cubic PdSbSe in P213, No. 198 was studied in r2SCAN, where its density of states within about 0.4 eV of the Fermi level equals 0.375 states/eV per atom.

A Cl dopant on a S site (site 2 of 3) in orthorhombic Sn2S3Se in Imm2, No. 44 (1 in 12) was studied in PBEsol, where its substitution energy equals -0.56 eV.

Within vdW-DF-cx, trigonal Zn6SeS2Te3 in P31m, No. 157 (remark: doubtful: the gap is so narrow that the bands may be inverted) is found to have a hole mass (harmonic mean over directions) of 0.180 m_e.

A sheet of As2Te3 was studied in LAK, where its ionization potential equals 4.70 eV.

Within r2SCAN, an As dopant on a Te site (next to 1 Bi and 2 Sb) in a sheet of Bi2Sb2SeTe5 (10% As) is found to have a height between the outermost atoms of 7.576 Å, a mean distance from the doped site to its 3 nearest neighbours of 2.769 Å and a change in area per atom of -2.122 %.

a rhombohedral Al2CS(11-20) slab in R3m, No. 160 (13.8 Å film) was studied in HSE06@PBE, where its electron affinity equals 3.58 eV.

an orthorhombic Pt2GeSi(010) slab in Pmc21, No. 26 (6.0 Å film) was studied in PET-OMat-S (machine-learned potential), where its surface energy equals 1.44 J/m2.

orthorhombic CrOBr in Pmmn, No. 59 was studied in rev-vdW-DF2, where its magnetic moment equals 1.00 μB/atom.